[DFT-r2SCAN] NaBeBN2 (space group No. 69), anion: N: reaction energy for hydrolysis to NH3 = -2.41 eV per H₂O
[rev-vdW-DF2] Sr2TlN (space group No. 63), anion: N: reaction energy for hydrolysis to NH3 = -3.58 eV per H₂O
[DFT-r2SCAN] ScHfN2 (space group No. 166), anion: N: reaction energy for hydrolysis to NH3 = -1.69 eV per H₂O